At the DFT-HSE06 level, substitutional Al on the Te site in freestanding 2H-MoTe2 monolayer (remark: not checked against measurements) shows a formation energy when neutral (from fcc Al and solid Te) of 2.24 eV.
At the ωB97M(2) with measured sublimation enthalpies level, the reaction Ru(dmbd)(CO)3(g) + 15 O3(g) → Ru(s) + 9 CO2(g) + 5 H2(g) + 15 O2(g) (dmbd: 2,3-dimethylbutadiene) (remark: the same calculation in ωB97M-V missed its lab check) shows a reaction enthalpy at 298 K of -58.69 eV.
According to ωB97M-V//r2SCAN+rVV10, the reaction Ru(tmm)(CO)3 → Ru(tmm)(CO)2* + CO (Ru(tmm)(CO)3 = tricarbonyl(trimethylenemethane)ruthenium) at a full inhibitor layer of trimethoxy(propyl)silane (bound by Si(nPr)(OMe)3 + H* → SiC5H13O2* + CH4O; 2.8 per nm²), less one molecule per cell, on amorphous SiO2 with 4.1 OH per nm² (1.45 nm² cell) (remark: not checked against measurements; an unconfirmed saddle; one patch of a glass that a learned potential made; the slab has a lower form) has a transition-state energy (relative to the separated reactants) of 0.80 eV, an activation barrier (from the adsorbed state) of 1.68 eV and a shift of the transition-state energy by the inhibitor (inhibited less uninhibited surface, each at its best site) of -0.04 eV.
At the HSE06 on r2SCAN geometries level, a Zn atom (bonded to 5 O; to 6 O without the defect; 3.64 Å from the defect) at interstitial H (charge -1; as a hydroxyl; nearest metals Zn at 2.3 Å, Ga at 2.4 Å, Ga at 2.4 Å, In at 2.8 Å and In at 3.2 Å) in a-In–Ga–Zn–O with cation ratio In:Ga:Zn = 1:3:2 (remark: such values missed their lab check; a learned potential made the glass; metals trap two of the electrons, and in HSE06 such forms are almost never as stable as charge +1; includes a lasting rearrangement of the glass) shows a quadrupole coupling C_Q of ⁶⁷Zn of 21.6 MHz.